Computed values

formula, space group, case, method, remark, result
AuCu3, Pmmm, -, r²SCAN, -, mean density of states in a window of roughly ±0.2 eV centred on EF 0.280 states/eV per atom; average Fermi velocity 9.729 10⁵ m/s; direction-averaged ωp 7.983 eV; direction-averaged ρλ 8.449 10⁻¹⁶ Ω m²
FeGa2Se4, P-42m, -, MACE-MPA-0 (machine-learned potential), not the ground state, heat of formation -0.46 eV atom⁻¹
MgCa2F6, P-31m, +1.5% uniaxial strain along [0001], r²SCAN, -, E(ε) − E(0) 0.505 meV atom⁻¹; uniaxial normal stress (compression negative) 0.802 GPa
RbCdClBr2, P21/m, "biaxial ε∥ = +0.75%, (001) plane", HISS, -, calculated bandgap energy 4.82 eV
Ti3Co2Ir3, P-62m, -1.2% uniaxial deformation along [0001], optB88-vdW, -, calculated bandgap energy 0.00 eV
In2PAs, P3m1, "biaxial ε∥ = +1.2%, (0001) plane", r²SCAN, -, E(ε) − E(0) 3.225 meV atom⁻¹; mean in-plane stress σ∥ (positive = tensile) 1.559 GPa
LaPd4Au, Cmmm, -, r²SCAN+SOC, -, heat of formation -0.66 eV atom⁻¹
NaLiTe, F-43m, -, AK13, -, calculated direct band gap 5.431 eV